When rhombohedral Gd2B (space group R-3m) is calculated with DFT-r2SCAN, the density of electronic states g(E) within roughly 0.2 eV on either side of the Fermi level is 0.883 states/eV per atom, the mean carrier speed at the Fermi energy is 2.408 10⁵ m/s, the degree of spin polarisation around E_F is -36.17 % and the largest local spin magnetic moment μ_spin is 7.032 μ_B.

We ran DFT-PBEsol on monoclinic HfIn2Pt2 (space group C2/m) and found that its a-axis lattice constant is 7.881 Å, its cell parameter along the b axis is 4.551 Å, its c-axis lattice parameter is 5.531 Å, its crystal density is 13.36 g/cm3, its ⟨d_NN⟩ is 2.734 Å and its average nearest-neighbor distance around Hf (CN = 4) is 2.758 Å.

When cubic CaSrSi (space group F-43m) is calculated with PET-MAD-S 1.6+D3(BJ) (machine-learned potential), the heat of formation is -0.5 eV/atom.

We ran DFT-r2SCAN on tetragonal CdZn4O5 (space group I-4m2) and found that its lowest ω_opt(Γ) (< 0 if imaginary) is 56.80 cm⁻¹.

When MgCdSnS3 (space group P3m1) is calculated with LDA+SOC, the m_h* (harmonic average over directions) is 0.525 m₀.

We ran PBEsol0 on tetragonal Li2GaBO4 (space group I-4) and found that its calculated energy gap is 7.2 eV.

When tetragonal Li2BaSbP (space group I4mm) is calculated with PET-MAD-S 1.6 (machine-learned potential), the compression modulus is 38 GPa.

When hexagonal Hf6PtAl2 (space group P-62m) ((11-20) biaxial strain, ε = -3%) is calculated with vdW-DF-cx, the atomic volume is 19 Å3/atom.

When cubic YZrF6 (space group Fm-3m) ([110] axis strained uniaxially by +1.5%) is calculated with vdW-DF-cx, the calculated energy gap is 0.0 eV.

We ran optB88-vdW on thortveitite-type scandium pyrogermanate ((100) biaxial strain, ε = +3%) and found that its energy difference ΔE with respect to the unstrained lattice is 13.14 meV atom⁻¹ and its average in-plane stress (σ_xx + σ_yy)/2 (tensile > 0) is 5.374 GPa.

We ran DFT-PBEsol on rhombohedral IGZO (space group R3m) ((11-20) biaxial strain, ε_∥ = -3%, ε_⊥ = 0) and found that its energy difference ΔE with respect to the unstrained lattice is 28.94 meV atom⁻¹ and its average in-plane stress (σ_xx + σ_yy)/2 (tensile > 0) is -13.04 GPa.

We ran HSE06+D3(BJ) on ZnSbSe2S (space group P-1) and found that its electron effective mass m* is 0.15 m₀.

When rhombohedral TeSeO6 (space group R-3) (+2.4% [0001] uniaxial strain, lateral dimensions fixed) is calculated with G0W0+BSE, the 589 nm refractive index with excitonic contributions included is 2.413.

We ran DFT-HSE06 on tetragonal diplatinum silicide (space group I4/mmm) ([001] axis strained uniaxially by +1%) (remark: without LO-TO splitting) and found that its maximum zone-center phonon frequency (no LO-TO splitting) is 331 cm⁻¹.

We ran LAK on monoclinic CdZn5SSe5 (space group Cm) and found that its calculated energy gap is 2.1 eV.

We ran DFT-r2SCAN on monoclinic Ca5NbO6 (space group C2/m) (+2.4% [100] uniaxial strain, lateral dimensions fixed) and found that its density of electronic states g(E) within roughly 0.4 eV on either side of the Fermi level is 0.517 states/eV per atom, its energy difference ΔE with respect to the unstrained lattice is 5.390 meV atom⁻¹ and its uniaxial tensile stress (negative in compression) is 5.319 GPa.

When monoclinic Pt5Sn (space group C2/m) is calculated with DFT-HSE06, the density of electronic states g(E) within roughly 0.2 eV on either side of the Fermi level is 0.472 states/eV per atom, the G_H is 43.83 GPa, the isotropic Young's modulus in the Voigt–Reuss–Hill (VRH) scheme is 123.9 GPa, the ν_H is 0.413, the polycrystalline longitudinal elastic wave velocity v_l is 3.940 km/s and the polycrystalline transverse sound velocity is 1.514 km/s.

When LaCuGe3 (space group I4mm) is calculated with DFT-HSE06, the density of electronic states g(E) within roughly 0.2 eV on either side of the Fermi level is 0.275 states/eV per atom.

When monoclinic CdHgSe2 (space group Cm) ((001) biaxial strain, ε = +1.5%) is calculated with DFT-r2SCAN, the a-axis lattice constant is 16.34 Å, the cell parameter along the b axis is 4.426 Å, the c-axis lattice parameter is 7.456 Å, the crystal density is 6.621 g/cm3, the ⟨d_NN⟩ is 2.669 Å and the shortest Cd nearest-neighbour distance is 2.658 Å.

When orthorhombic Lu2Mn3NiSn4 (space group C222) is calculated with DFT (LDA), the magnetic moment is 0.7 μ_B/atom.

When tetragonal ScHf4Cu (space group P4/mmm) is calculated with vdW-DF2, the density of electronic states g(E) within roughly 0.2 eV on either side of the Fermi level is 1.087 states/eV per atom.

When tetragonal PtPdAgAl (space group P4mm) is calculated with PET-OMat-S (machine-learned potential), the atomic volume is 16 Å3/atom.

We ran DFT-r2SCAN on orthorhombic V3In (space group Cmmm) and found that its density of electronic states g(E) within roughly 0.2 eV on either side of the Fermi level is 1.155 states/eV per atom, its mean carrier speed at the Fermi energy is 2.706 10⁵ m/s, its direction-averaged Drude plasma frequency is 4.380 eV and its direction-averaged ρλ is 8.539 10⁻¹⁶ Ω m².

We ran PET-OMAD-S (machine-learned potential) on WAlO4 (space group Cmmm) (-1% biaxial strain in the (001) plane) (remark: without LO-TO splitting) and found that its maximum zone-center phonon frequency (no LO-TO splitting) is 892 cm⁻¹.